Computed values

| crystal | symmetry | theory | remark | energy required to release solid cadmium [eV per Cd atom] |
|---|---|---|---|---|
| Cd2Pb2Sb3P | C2 | r²SCAN+rVV10 | the crystal is unstable | -0.57 |